Task: estimate the a mean-field microkinetic model on r²SCAN+rVV10//rev-vdW-DF2 (worse than guessing on published processes) result for thermal ALD of Ru on Ru(0001) using RuOF4 and HCHO (doses: 10 Pa for 2 s then 100 Pa for 10 s, with 5 s purges) (remark: this model missed its lab check; depends on steps whose barriers are unknown; no growth of Ru; that may be false, as this functional puts deposition too far uphill; a gap in growth may be false, as a full layer can jam in the model).
Answer: net number of Ru atoms deposited per unit area per cycle at 300 °C 0.016 atoms/nm²

Q: What does a mean-field microkinetic model on RPBE//rev-vdW-DF2 (worse than guessing on published processes) give for thermal ALD of RuSi on Ru/Si-terminated CsCl-type RuSi(110) from Ru(EtCp)2, then SiCl4, then H2 (doses: 10 Pa for 2 s then 100 Pa for 10 s then 100 Pa for 10 s, with 5 s purges) (remark: this model missed its lab check; growth from the precursor alone may be false; the model has no sink for the precursor's carbon, so any that stays limits growth; some by-products' volatility is assumed; no growth of RuSi; that may be false, as this functional puts deposition too far uphill)?
A: The net number of Ru atoms deposited per unit area per cycle at 400 °C is 0.00 atoms/nm² and the net number of Si atoms deposited per unit area per cycle at 400 °C is 0.00 atoms/nm².